DFT results

[DFT-PBEsol] monoclinic Ag₂Te₂S (space group #12), (010) slab, 6.4 Å slab (remark: doubtful): density of states within about 0.2 eV of the Fermi energy = 0.407 states/eV per atom
[DFT-HSE06] tetragonal AuTaHf (space group #129), (100) slab, 5.1 Å slab: WF = 3.8 eV
[DFT-HSE06] orthorhombic CuYSrS₃ (space group #63), Sc_{Y} center, 1 of 6 replaced (remark: doubtful: it includes the strain energy of another functional's geometry): substitutional energy = 0.6 eV
[r²SCAN+D3(BJ)] HfZrSe6 (space group P-1): mh* (harmonic average over directions) = 0.566 m₀, formation energy referenced to the P21/m phases of HfSe₃ and ZrSe₃ = -0.076 meV atom⁻¹
[DFT-PBEsol] FeSi-type ruthenium monosilicide (space group #198), S_{Ru} center, 1 of 16 replaced: substitutional energy = 3.1 eV
[DFT-PBEsol] ZrTaMo14 (space group Cmmm), neutral He interstitial, 32-atom cell, from the pure elements: formation energy = 4.6 eV
[DFT-HSE06] Ag4SbSe4 (space group C2/m), (110) surface, 7.4 Å film (remark: doubtful: the gap is so narrow that the bands may be crossed or inverted): calculated bandgap energy = 0.1 eV
[r²SCAN+rVV10] hexagonal Zn₅Ag (space group #189), neutral Bᵢ center, calculated in a cell of 36 atoms: density of states within about 0.4 eV of the Fermi energy = 0.200 states/eV per atom
[OFR2] tetragonal NbZrGe₂Sb₂ (space group #99), neutral Cᵢ center, calculated in a cell of 24 atoms: density of states within about 0.4 eV of the Fermi energy = 0.334 states/eV per atom
[DFT-HSE06] post-perovskite MgGeO3 (space group Cmcm), Au substituting for Ge, 1 in 6: lattice parameter a = 2.868 Å, lattice constant b = 9.480 Å, c = 6.997 Å, average distance from the dopant site to its 6 nearest neighbors = 2.060 Å, relative change in volume per atom = 4.871 %
[PBEsol+DMFT] hexagonal Ni₂La₂AsP (space group #187), (11-20) slab, 4.1 Å slab: largest long-lived d-shell local moment in the paramagnetic state = 0.035 μB, highest instantaneous on-site magnetic moment of the d electrons = 0.966 μB
[DFT-r2SCAN] Ba3RhC3N3 (space group P63/m), (0001) surface, 11.5 Å film: CBM depth below vacuum = 1.8 eV
[rev-vdW-DF2] orthorhombic ordered W₀.₇₅Mo₀.₂₅Ru₃ (space group #25), neutral V_{W} center (site 3 of 3), calculated in a cell of 32 atoms: density of states within about 0.4 eV of the Fermi energy = 0.995 states/eV per atom
[SevenNet-0+D3(BJ) (machine-learned potential)] trigonal HfLi₂Br₆ (space group #162): atomic volume = 26 Å^3/atom
[MS0] monoclinic MnRhSe₄ (space group #10), 2D sheet, 2 monolayers: density of states within about 0.2 eV of the Fermi energy = 0.460 states/eV per atom, spin polarization ratio near the Fermi energy = 0.07 %, maximum local spin moment = 3.124 μB
[DFT-r2SCAN] WMoSSe3, In substituting for W in a sheet, 1 in 6: substitutional energy = 3.9 eV